Task: estimate the r²SCAN result for tetragonal ZnO (zinc(II) oxide) (I4cm).
Answer: m*_DOS (electrons) 0.23 m_0, effective density of states in the conduction band at room temperature 2.8e+18 cm⁻³, effective mass of a hole (m*h) 1.4 m_0, valence band DOS mass 1.7 m_0, effective DOS Nv (T = 300 K) 5.7e+19 cm⁻³ and splitting of the top two valence bands 0.01 eV
Measurements on ZnO (wurtzite, P63mc) find a hole mass of 0.59 m_e.

Task: estimate the r²SCAN result for trigonal K2Ga2Sb2O7 (P-3m1).
Answer: m*_DOS (electrons) 1.3 m_0, effective density of states in the conduction band at room temperature 3.6e+19 cm⁻³, CB1–CB2 separation 1.11 eV, effective mass of a hole (m*h) 2.7 m_0, valence band DOS mass 4.0 m_0 and effective DOS Nv (T = 300 K) 2e+20 cm⁻³

Q: What does r2SCAN+rVV10 give for CoFeSe2 (P-4m2)?
A: The m*_DOS (electrons) is 10 m_0, the effective density of states in the conduction band at room temperature is 8.1e+20 cm⁻³, the E(next same-spin CB) − E(lowest CB) is 0.00 eV, the effective mass of a hole (m*h) is 1.3 m_0, the valence band DOS mass is 1.4 m_0 and the effective DOS Nv (T = 300 K) is 4.3e+19 cm⁻³.

Q: What does r²SCAN give for monoclinic silicon pyrophosphate (P21/c)?
A: The m*_DOS (electrons) is 0.53 m_0, the effective density of states in the conduction band at room temperature is 9.7e+18 cm⁻³, the CB1–CB2 separation is 0.96 eV, the effective mass of a hole (m*h) is 8.3 m_0, the valence band DOS mass is 11 m_0 and the effective DOS Nv (T = 300 K) is 8.9e+20 cm⁻³.